When IrCrSe (Cmcm) (on the lattice of CrIrTe) is calculated with PBEsol+DMFT, the calculated band gap is 0.00 eV.
When Zn2Hg3STe4 (Cm) is calculated with GW (G0W0 from r2SCAN), the calculated band gap is 0.59 eV.